{"formula": "Sr₂Pd₃In", "sg": "P6₃/mmc", "xc": "DFT (r2SCAN)", "average volume per atom [Å³/atom]": 21.9}
{"formula": "CaCu₃Al₅", "sg": "Cmcm", "xc": "DFT (r2SCAN)", "volume-normalised absorption cross-section of a small spherical particle in water over 400–700 nm [μm²/μm³]": 12, "volume-normalised absorption cross-section of a small spherical particle in water over 700–1350 nm [μm²/μm³]": 4.4}
{"formula": "NiIr2Zn4", "sg": "I4/mmm", "xc": "DFT (r2SCAN)", "imaginary part of the dielectric constant due to interband transitions at 0.5 eV": 34, "imaginary part of the dielectric constant due to interband transitions at 0.75 eV": 32, "imaginary part of the dielectric constant due to interband transitions at 1 eV": 42, "imaginary part of the dielectric constant due to interband transitions at 1.25 eV": 41, "imaginary part of the dielectric constant due to interband transitions at 1.5 eV": 27, "imaginary part of the dielectric constant due to interband transitions at 2 eV": 18}
{"formula": "Ca₄Ga₂Sn₅", "sg": "P2/m", "xc": "DFT (r2SCAN)", "mean Bader basin volume V_Bader of Ca [Å3]": 15.7, "mean Bader basin volume V_Bader of Ga [Å3]": 27.5, "mean Bader basin volume V_Bader of Sn [Å3]": 37.2}
{"formula": "TlPaWO₆", "sg": "Imma", "xc": "DFT (r2SCAN)", "energy separation between the two highest valence bands [eV]": 0.15}
{"formula": "La3BiN", "sg": "Pm-3m", "xc": "r2SCAN+rVV10", "partial DOS of La 5d states at E_F per eV and La atom": 1.00, "partial DOS of La 4f states at E_F per eV and La atom": 0.16, "partial DOS of Bi 6s states at E_F per eV and Bi atom": 0.016, "partial DOS of Bi 6p states at E_F per eV and Bi atom": 0.16, "partial DOS of N 2p states at E_F per eV and N atom": 0.080}
{"formula": "Cs6SrBr8", "sg": "R-3", "xc": "r2SCAN+rVV10 shifted to the HSE06 gap", "E_onset (direct absorption, α = 1/μm) [eV]": 5.45, "computed excess of the optical onset over the energy gap [eV]": 0.07, "E_onset (direct absorption, α = 10/μm) [eV]": 6.17, "absorption coefficient at 589 nm from direct transitions [per μm]": 0.00, "ideal PCE at 0.5 μm absorber thickness (direct transitions only) [%]": 0.0}
{"formula": "W₄Mn", "sg": "I4/m", "xc": "DFT (r2SCAN)", "average volume per atom [Å³/atom]": 15.3}
{"formula": "Cs₃Tl₃CdCl₈", "sg": "R3̄m", "xc": "r2SCAN+rVV10", "shortest Cd–Cl bond length [Å]": 2.67, "shortest Tl–Cl bond length [Å]": 3.18, "shortest Cs–Cl bond length [Å]": 3.37}
{"formula": "BiMnFeCmO₆", "sg": "P2₁", "xc": "r2SCAN+U", "Bi 6s electron count per atom (filled states)": 1.8, "occupied Bi 6s band center relative to the valence band maximum [eV]": -9.40, "Bi 6p electron count per atom (filled states)": 1.3, "occupied Bi 6p band center relative to the valence band maximum [eV]": -5.02, "Mn 3d electron count per atom (filled states)": 4.8, "occupied Mn 3d band center relative to the valence band maximum [eV]": -5.02}
{"formula": "Au₄Bi", "sg": "Imma", "xc": "DFT (r2SCAN)", "spectral width of the indefinite-permittivity range [eV]": 0.00, "average interband ε₂ between 800 and 2500 nm": 52}
{"formula": "Ca₂Cu₄GeAs₃", "sg": "P4̄m2", "xc": "DFT (r2SCAN)", "average volume per atom [Å³/atom]": 17.4}
{"formula": "K₂LiPuBr₆", "sg": "P2₁/c", "xc": "r2SCAN+rVV10 shifted to the HSE06 gap", "E_onset (direct absorption, α = 1/μm) [eV]": 3.79, "computed excess of the optical onset over the energy gap [eV]": 0.36, "E_onset (direct absorption, α = 10/μm) [eV]": 5.89, "absorption coefficient at 589 nm from direct transitions [per μm]": 0.00, "ideal PCE at 0.5 μm absorber thickness (direct transitions only) [%]": 0.3}
{"formula": "TaCo₂Pd", "sg": "P4/mmm", "xc": "DFT (r2SCAN)", "ρλ along the worst axis [×10⁻¹⁶ Ω m²]": 25.3, "transport spin polarisation [%]": -37}
{"formula": "Ti₃Ir₂Zn", "sg": "P4/mmm", "case": "193Ir Mössbauer parameters", "xc": "DFT (r2SCAN)", "isomer shift at Ir nuclei with respect to a metallic Ir absorber [mm/s]": 1.62}
{"formula": "SrCu₂Se₂", "sg": "P3̄m1", "xc": "r2SCAN shifted to the HSE06 gap", "refractive index in the long-wavelength limit": 2.72, "ε_inf": 7.40, "refractive index n (λ = 589 nm)": 3.03, "birefringence Δn at long wavelengths": 0.017, "Δn(589 nm)": 0.062, "E_onset (direct absorption, α = 1/μm) [eV]": 1.71}